First-principles data

## HfO$_2$, diffusion of Hf-site Sc via Hf vacancies, polar orthorhombic, q = -5
RPA+ on r2SCAN's orbitals results
remark: The guest and the vacancy have formal charges of one sign, so they may repel, and be kept together only by the definition; The r2SCAN search in 96 sites also met a path whose top is at only about 2.2 eV; this method missed its lab check
barrier height for migration in the [0 0 1] direction: 2.81 eV